Computed values

amorphous SiO2 with 4.1 OH per nm², band of the Si-O stretch of OH bonded to Si (mixed with the motion of the slab's own bonds; one mode per cell) at the reacting site after the step O-H* + (O)2Hf(C5H5)(NMe2)* → (O)3Hf(C5H5)* + HNMe2 (earlier: HfCp(NMe2)3 binds at O-H and loses NMe2 as HNMe2, then the grafted group loses NMe2 as HNMe2 to another O-H), 1.5 nm² cell / r2SCAN+rVV10 (remark: not checked against measurements; one small patch, and a learned potential made the glass; the product may have lower forms) / I_IR per cell (E ⊥ surface): 0.3 km/mol